First-principles data

Cs2SrThO4 (space group P2/m) was studied in r²SCAN, where its net magnetic moment μ equals 0.00 μB per atom.
Within r²SCAN, LuCuAu (space group Imm2, #44) is found to have a net magnetic moment μ of 0.00 μB per atom.
Ba₂CoGeO₆ (space group C2, #5) was studied in r²SCAN+U, where its net magnetic moment μ equals 0.00 μB per atom.
Cs₂SnS₃ (space group C2/m, #12) was studied in r²SCAN, where its net magnetic moment μ equals 0.00 μB per atom.
Within r²SCAN, BaMn₂Sn₂ (space group I4/mmm, #139) is found to have a net magnetic moment μ of 0.00 μB per atom.
Within r²SCAN, K₂Na₂O(O₂) (space group P6̄m2, #187) is found to have a net magnetic moment μ of 0.00 μB per atom.
TiTa₂CAs (space group Cmcm, #63) was studied in r²SCAN, where its net magnetic moment μ equals 0.00 μB per atom.
RbAuSeS (space group Cmmm, #65) was studied in r²SCAN+rVV10, where its net magnetic moment μ equals 0.00 μB per atom.